Simulation summary

crystal & space group & case & theory & remark & result \\
\hline
BaMgAg2In & I-4m2 & - & HSE06 hybrid DFT & - & DOS near E$_{F}$ (about ±0.2 eV) 0.461 states/eV per atom \\
ZrTiSn2S8 & P2/m & Br substituting for S (next to 2 Sn and 1 Ti), 1 in 16 & HSE06+D3(BJ) & doubtful: it includes the strain energy of another functional's geometry & energy of substitution -0.44 eV \\